First-principles data

initially bare Ge(100), with buckled dimers (p(2×2)), then modified (added Cl: 4.7 per nm²), recoil ejection of Cl from the surface, kick along the outward normal to the Cl atom, which has 1 Cl-Ge bond to the surface and is outermost, 1.28 nm² cell at 0 K, one trajectory after a recoil of 4.054 eV; r2SCAN molecular dynamics; height of the Cl atom above its initial position at 13.15 fs: 0.58 angstrom; height of the Cl atom above its initial position at 25.11 fs: 1.02 angstrom; height of the Cl atom above its initial position at 43.21 fs: 1.55 angstrom; height of the Cl atom above its initial position at 67.1 fs: 2.06 angstrom; height of the Cl atom above its initial position at 93.89 fs: 2.51 angstrom